DFT results

We ran rev-vdW-DF2 on BuNH2 adsorbed on bare TiN(100) (non-dissociative adsorption, θ = 0.86 nm⁻²) and found that its minimum N-Ti distance between adsorbate N and surface Ti is 2.31 Å.